Simulation summary

| compound | symmetry | case | functional | remark | result |
|---|---|---|---|---|---|
| Cu6Ga | R-3m, rhombohedral | - | BEEF-vdW | - | volume per atom 12.7 Å³/atom |
| Cs2MnCl4 | I4/mmm | - | HSE | not the ground state | B_0 18 GPa |
| TiZrPtS6 | P3m1, trigonal | - | rev-vdW-DF2 | - | theoretical density 4.862 g/cm^3; mean nearest-neighbour distance 2.466 Å; lattice parameter a 3.545 Å; c lattice constant 16.53 Å; mean distance between the titanium site and the 6 closest atoms 2.458 Å |
| GaB2As3 | P63mc, hexagonal | - | r²SCAN | - | lattice parameter a 3.564 Å; c lattice constant 18.01 Å; theoretical density 5.298 g/cm^3; mean nearest-neighbour distance 2.139 Å; shortest As–neighbor distance in the first coordination shell 2.078 Å; maximum distance from As to its first-shell neighbors 2.429 Å |
| BaMgCu | P4/nmm, tetragonal | +2% biaxial strain in the (001) plane | GGA-PBEsol | - | calculated VBM–CBM gap 0.00 eV |
| PtZn2Ge | P63/mmc, hexagonal | -3% biaxial strain in the (0001) plane | MGGAC | - | electronic DOS in a window of about ±0.2 eV centered on the Fermi energy 0.227 states/eV per atom |
| manganese selenogallate (MnGa2Se4) | I-4, tetragonal | - | LDA | - | net spin moment 0.71 μB per atom |
| H-type lanthanum pyrosilicate | - | +1.5% uniaxial strain along [010], other dimensions held | GGA-PBEsol | - | strain energy E_s 1.492 meV/atom; uniaxial stress (+ tensile, − compressive) 2.402 GPa |